First-principles data

r²SCAN+rVV10//rev-vdW-DF2 run on cleavage of bromine from surface-bound AlBrCl₂, with AlCl₂ and Br both staying adsorbed, on Al₃Ti(110) terminated by aluminum (remark: this method puts whole depositions too far uphill) finished: reaction energy at infinite separation of the adsorbed species = 0.16 eV
r²SCAN+rVV10 run on ZrO₂ in the tetragonal P42/nmc structure with Al replacing 6.25% of the cations, charge-balanced by vacancies on 1.56% of the O sites, on a (111) polar-phase template at -3% epitaxial strain, in its own energetically favored orientation, one Zr₃₀Al₂O₆₃ quasirandom configuration finished: mean qB(Al) = 2.59 e, mean qB(Zr) = 2.69 e, mean qB(O) = -1.36 e
r²SCAN on r²SCAN+rVV10 geometries run on free-standing (100) film of 6 cation layers cut from body-centred tetragonal (P42/mnm) GaN, indexed with a = 5.5 Å, b = 5.5 Å, c = 3.2 Å, (2×1) slab, each surface with 2 adsorbed H₂O per 35 Å² (remark: the same calculation in r2SCAN+rVV10 missed its lab check) finished: surface energy per unit area (mean of both faces, relative to the crystal and free H2O at 0 K) = -0.53 J/m², total-energy change on adsorption per H₂O added to the pristine slab (negative if stabilizing) = -1.981 eV
transition-state theory on rev-vdW-DF2//r²SCAN+rVV10 run on amorphous SiO₂ surface with an OH density of 4.1 nm⁻², MoCl5 adsorbed on a full inhibitor layer of pivalic acid (bound by tBuCOOH + OH* → C5H9O2* + H2O; 2.8 per nm²), less one molecule per cell,, in-plane cell area 1.45 nm² (remark: not checked against measurements; one patch of a glass that a learned potential made; the slab has a lower form; with estimated vibrations) finished: Arrhenius Ea for molecular desorption at 400 °C = 0.86 eV, log10 of the molecular desorption rate constant in s⁻¹ at 250 °C = 9.2, log10 of the molecular desorption rate constant in s⁻¹ at 400 °C = 11.1, log10 of the molecular desorption rate constant in s⁻¹ at 550 °C = 12.2